formula & symmetry & system & theory & result \\
\hline
Rb$_2$KCl$_3$ & #71 & - & r2SCAN+rVV10 & mean Bader charge (Rb) 0.85 e; mean Bader charge (K) 0.86 e; mean Bader charge (Cl) -0.85 e \\
Hf$_2$Ta$_4$C$_3$P$_3$ & #15 & - & r²SCAN & states at the Fermi level per eV per atom of its element (Hf 5d) 0.27; states at the Fermi level per eV per atom of its element (Ta 5d) 0.42; states at the Fermi level per eV per atom of its element (C 2p) 0.055; states at the Fermi level per eV per atom of its element (P 3p) 0.074 \\
CaPb$_2$PuO$_6$ & #14 & - & HSE & calculated least direct gap 2.38 eV \\
MnCoZn & I4mm & - & r²SCAN & unscreened plasma energy of free electrons 5.43 eV; lowest plasmon 14.45 eV; sunlight absorbed by an opaque piece 46 %; daylight through a 10 nm film 25 %; width of hyperbolic range 0.00 eV; mean interband ε2 from 800 to 2500 nm 12 \\
Mg$_6$IrAg$_2$ & #164 & - & r²SCAN & resistivity times mean free path along worst axis 12.8 ×10⁻¹⁶ Ω m² \\
alpha-GaO(OH) & Pnma & - & r²SCAN & distance to the next valence band 0.00 eV \\
Zr$_2$SbSe$_6$ & #12 & antimony-121 Mössbauer spectra & r2SCAN+rVV10 & isomer shift against InSb (Sb) -3.24 mm/s; quadrupole coupling (Sb) -2.35 mm/s; field gradient Vzz (Sb) 5.35 ×10²¹ V/m²; field gradient's asymmetry (Sb) 0.12 \\
sodium tetrahydroxoborate & #14 & - & r2SCAN+rVV10 & mean Bader charge (Na) 0.89 e; mean Bader charge (H) 0.61 e; mean Bader charge (B) 2.43 e; mean Bader charge (O) -1.44 e \\
Sr$_8$RhSi$_2$O$_{14}$ & #5 & - & r²SCAN & energy above hull 1 meV/atom; cohesive energy 5.71 eV/atom; density 4.95 g/cm³ \\
TiNiPd2 & P4/mmm & - & r²SCAN & quadrupole coupling size (Ni) 16.5 MHz; highest NQR line (Ni) 8.24 MHz; field gradient Vzz (Pd) -7.76 ×10²¹ V/m²; field gradient's asymmetry (Pd) 0.34; quadrupole coupling size (Pd) 124 MHz; highest NQR line (Pd) 36.4 MHz \\
CsTlGa$_2$Cl$_8$ & #148 & - & r2SCAN+rVV10 & field gradient Vzz (Cs) -4.90 ×10²¹ V/m²; field gradient's asymmetry (Cs) 0.00; quadrupole coupling size (Cs) 0.407 MHz; highest NQR line (Cs) 0.087 MHz; field gradient Vzz (Tl) 0.75 ×10²¹ V/m²; field gradient's asymmetry (Tl) 0.00 \\
Sc$_6$BiSb$_5$ & #12 & - & r2SCAN+rVV10 & electrons per atom (filled shells, Sc 3d) 1.8; band centre from the Fermi level (filled shells, Sc 3d) -2.19 eV; electrons per atom (filled shells, Bi 6s) 1.7; band centre from the Fermi level (filled shells, Bi 6s) -11.03 eV; electrons per atom (filled shells, Bi 6p) 3.9; band centre from the Fermi level (filled shells, Bi 6p) -2.38 eV \\